First-principles data

With BEEF-vdW, we obtain for LaFBrI (space group R3m) a formation energy per atom of -2.8 eV/atom.
Calculations on AgNi2Ga (space group P4/mmm) with optB88-vdW yield a formation energy per atom of 0.0 eV/atom.
Calculations on PtCu2Al (space group P2/m) with rev-vdW-DF2 (remark: doubtful: it includes the strain energy of another functional's geometry) yield a formation energy per atom of -0.4 eV/atom.
With DFT (PBEsol), we obtain for LiSrRhF6 (space group P312) a formation energy per atom of -2.7 eV/atom.